Calculated properties

Calculations on an orthorhombic CuInS2(100) slab in Pnma (12.8 Å thick film) with N12 yield an ionization potential of 5.7 eV. Experiment gives CuInS2 (I-42d) an ionisation energy of 5.05 eV. With HSE, we obtain for the (110) surface of CaSbO4 in P-1 (11.4 Å film) an ionization potential of 7.3 eV.